First-principles data

## zinc blende GeSi, +2% [111] uniaxial strain
LDA results
orientationally averaged effective hole mass (harmonic average): 0.129 m_0
strain energy Es: 4.405 meV per atom
tension-positive uniaxial stress: 3.414 GPa

## GaAlO3 [R3c], -1% biaxial strain in the (0001) plane
LDA results
orientationally averaged effective hole mass (harmonic average): 1.425 m_0
mean in-plane stress (negative in compression): -5.631 GPa

## Mo2S3Te [#8], +3% [001] uniaxial strain
PBE+D3(BJ) results
orientationally averaged effective hole mass (harmonic average): 0.848 m_0
strain energy Es: 8.862 meV per atom
tension-positive uniaxial stress: 5.028 GPa

## KLaSn2O6 [P4/mmm]
GGA-PBE results
remark: doubtful
orientationally averaged effective hole mass (harmonic average): 2.000 m_0

## CFO3RbZn [#187]
LDA results
remark: doubtful
orientationally averaged effective hole mass (harmonic average): 2.318 m_0

## Hf2O9Sr3Ti [#123]
r²SCAN results
remark: doubtful
orientationally averaged effective hole mass (harmonic average): 1.274 m_0

## α-N4Si3, -3% biaxial strain parallel to (0001)
GGA-PBEsol results
orientationally averaged effective hole mass (harmonic average): 1.590 m_0
mean in-plane stress (negative in compression): -14.44 GPa

## InScO3 [R32], on the lattice of InGaO3
GGA-PBE results
orientationally averaged effective hole mass (harmonic average): 1.371 m_0

## Al2As4InSc [#156], +0.75% biaxial strain parallel to (0001)
LDA results
orientationally averaged effective hole mass (harmonic average): 0.300 m_0
strain energy Es: 0.935 meV per atom
mean in-plane stress (negative in compression): 0.833 GPa

## InO4ScZn [#160]
PBEsol+U results
remark: doubtful
orientationally averaged effective hole mass (harmonic average): 2.909 m_0

## Ge2HfO6Zr [#123]
GGA-PBE results
remark: doubtful
orientationally averaged effective hole mass (harmonic average): 1.766 m_0

## Mo4SSe7 [#156], +1.6% biaxial strain parallel to (0001)
optB88-vdW results
orientationally averaged effective hole mass (harmonic average): 0.922 m_0

## MgO3Ti [#160]
vdW-DF-cx results
orientationally averaged effective hole mass (harmonic average): 1.496 m_0

## Na2Nb2O3S3 [#146]
r2SCAN+D3(BJ) results
orientationally averaged effective hole mass (harmonic average): 0.908 m_0

## LuO3Y [#156], +3% biaxial strain in (0001), no Poisson relaxation
GGA-PBE results
orientationally averaged effective hole mass (harmonic average): 0.907 m_0
strain energy Es: 26.21 meV per atom
mean in-plane stress (negative in compression): 9.997 GPa

## CsLuO6Sn2 [#121]
GGA-PBEsol results
remark: doubtful
orientationally averaged effective hole mass (harmonic average): 2.124 m_0

## GeMgO6Sn2 [#146]
GGA-PBE results
orientationally averaged effective hole mass (harmonic average): 1.990 m_0

## InRbS2 [#122], 4.5 GPa
LDA results
orientationally averaged effective hole mass (harmonic average): 0.529 m_0

## GeO6Si2 [#5], +1.6% [100] uniaxial strain
GGA-PBEsol results
remark: doubtful
orientationally averaged effective hole mass (harmonic average): 3.155 m_0

## GeO8Si3 [#5], +2.4% biaxial strain parallel to (001)
SCAN results
orientationally averaged effective hole mass (harmonic average): 2.407 m_0

## Br7ISr4 [#8]
GGA-PBEsol results
remark: doubtful
orientationally averaged effective hole mass (harmonic average): 1.992 m_0

## AgHf2IrSn2 [#160], +1.6% [1-100] uniaxial strain
GGA-PBE results
orientationally averaged effective hole mass (harmonic average): 0.403 m_0

## Bi2O6Te [#64]
GGA-PBEsol results
orientationally averaged effective hole mass (harmonic average): 2.429 m_0

## GeN4Si2 [#6], +2% biaxial strain parallel to (001)
GGA-PBE results
orientationally averaged effective hole mass (harmonic average): 1.157 m_0
mean in-plane stress (negative in compression): 7.835 GPa

## GaAlN2 [P3m1], on the lattice of InAlN2
GGA-PBEsol results
orientationally averaged effective hole mass (harmonic average): 0.486 m_0

## Al2As3Ga4P3 [#156], uniaxially strained by +1% along [11-20], zero transverse strain
r2SCAN+D3(BJ) results
orientationally averaged effective hole mass (harmonic average): 0.266 m_0

## ilmenite-type MgO3Sn [#148]
GGA-PBE results
orientationally averaged effective hole mass (harmonic average): 1.850 m_0

## MoSeTe [#187], +0.75% biaxial strain parallel to (0001)
GGA-PBEsol results
remark: doubtful: the gap is so narrow that the bands may be inverted
orientationally averaged effective hole mass (harmonic average): 0.910 m_0

## Ge2O8SiSn [#44]
GGA-PBE results
orientationally averaged effective hole mass (harmonic average): 1.474 m_0

## AlAs2Sc [#160]
GGA-PBE results
orientationally averaged effective hole mass (harmonic average): 0.461 m_0

## GeHf2N4 [#122]
r2SCAN+rVV10 results
orientationally averaged effective hole mass (harmonic average): 0.852 m_0

## GaInS2 [#187]
PBE+D3(BJ) results
orientationally averaged effective hole mass (harmonic average): 0.350 m_0
Hill-averaged shear modulus GH: 18.49 GPa
Hill Young's modulus EH: 46.67 GPa
elastic stiffness constant C11: 89.09 GPa
elastic stiffness constant C12: 27.22 GPa